Computed values

formula	space group	method	bulk modulus B$_{0}$ [GPa]
AsBaPSb	C2	MACE-MPA-0 (machine-learned potential)	31
Y3AgAl3Ge2	P-62m	PET-OMat-S (machine-learned potential)	79